Computed values

compound, system, method, remark, "O 1s binding energy (referenced to the vacuum level of the adsorbate-free surface, calibrated to one measured line) [eV]", O 1s relative binding energy (substrate line set to zero) [eV], initial-state contribution to the O 1s core-level shift relative to the substrate peak [eV], O 1s final-state shift vs. the substrate line [eV]
"silanol-terminated SiO2 (α-cristobalite, (101) face) with 4.9 single ≡Si–OH sites per nm²", "surface O atom (bonded to Si, and to W of the adsorbate; 0.4 Å below the adsorbate-free surface's top heavy atom) beside the adsorbed product of the step O-W(NtBu)2(NMe2)* + O3 → O-W(NtBu)2(NMeCH2-OOOH)* (earlier: W(NtBu)2(NMe2)2 binds at O-H and loses NMe2 as HNMe2), coverage = 0.61/nm2", r2SCAN ΔSCF on r2SCAN+rVV10 geometries, "its lab check passed, but had no case like this; the product may have lower forms", 537.12, -0.85, 0.07, -0.92
"bare, unpassivated (001) surface of the monoclinic polymorph of HfO2", "surface O atom (bonded to Hf, and to C of the adsorbate; 0.6 Å above the adsorbate-free surface's top heavy atom) beside intact adsorbed Mo(CO)6, coverage = 0.95/nm2", r2SCAN ΔSCF on r2SCAN+rVV10 geometries, "its lab check passed, but had no case like this; the surface is metastable, as it has a lower form; a bond of the surface opens", 537.29, 1.24, 0.81, 0.43